* Bi₂O₂Te (space group I4/mmm, tetragonal), N-for-O substitution: a hydrogen-like model (on r2SCAN's band mass) (remark: a hydrogen-like estimate) energy depth of the deepest N-related level 0.00 eV, ionisation energy of the N acceptor (EA − E_VBM) 0.00 eV